First-principles data

HISS run on oxygen vacancy (V_O) close to the interface between amorphous SiO₂ and amorphous InGaZnO₄, 0.8 Å from interface 1 on the amorphous InGaZnO₄ side (remark: one site in one model; a metastable level in HSE06; the glass itself may hold the carrier; the same calculation in HSE06 missed its lab check) finished: defect level (+1/0) above E_V of a-InGaZnO₄ = 3.26 eV
hybrid DFT (HSE06) run on oxygen vacancy with incorporated nitrogen near the interface between amorphous Al₂O₃ and the amorphous InGaZnO₄ beneath it, 0.7 Å from interface 2 on the amorphous InGaZnO₄ side (remark: one site in one model; the glass itself may hold the carrier; this method missed its lab check) finished: defect level (+1/0) above E_V of a-InGaZnO₄ = 2.15 eV, defect level (0/-1) above E_V of a-InGaZnO₄ = 2.26 eV
TASK run on Ga-site W near the a-HfO₂/a-InGaZnO₄ interface, 2.8 Å from interface 1 on the amorphous InGaZnO₄ side (remark: one site in one model; the glass itself may hold the carrier; the same calculation in HSE06 missed its lab check) finished: defect level (+3/+1) above E_V of a-InGaZnO₄ = 2.13 eV